Calculated properties

anatase TiO₂ co-doped with 1 Mg substituting for Ti and 2 interstitial H per 8 formula units (most favorable arrangement found, no external stress) was studied in r2SCAN+rVV10 (remark: this method missed its lab check; these methods wrongly put other TiO2 phases below rutile), where its energy relative to rutile equals 30.2 meV per formula unit.